DFT results

PBE predicts that LaLiP2Pb in Pmmm, No. 47 (-0.75% axial strain in the [100] direction) has a density of electronic states g(E) within roughly 0.2 eV on either side of the Fermi level of 0.295 states/eV per atom, a strain energy of 0.429 meV atom⁻¹ and a uniaxial stress σ (positive in tension) of -0.770 GPa.

PBE gives GeSi2 in P3m1, No. 156 an atomic volume of 21 Å3/atom.

MACE-MPA-0 (machine-learned potential) predicts that La3NbO7 in Cmcm, No. 63 (-4.5% axial strain in the [100] direction) has a strain energy of 17.01 meV atom⁻¹ and a uniaxial stress σ (positive in tension) of -7.520 GPa.

MACE-MPA-0 (machine-learned potential) gives InO4PdY in I4mm, No. 107 an atomic volume of 13 Å3/atom.

PBE gives C2NbTi in P4/mmm, No. 123 (at p = 4.5 GPa) an atomic volume of 11 Å3/atom.

PET-OMAD-S (machine-learned potential) gives SiGe5N8 in Pm (+1% biaxial strain in the (001) plane) an atomic volume of 12 Å3/atom.

PBEsol predicts that CGeSiSn in P3m1, No. 156 (-2% (0001) biaxial strain) has a strain component in the direction normal to (0001) of 0.641 %.

PBEsol predicts that NNbTa in P4/nmm, No. 129 has a lowest zone-center optical phonon frequency (negative if imaginary) of 98.59 1/cm.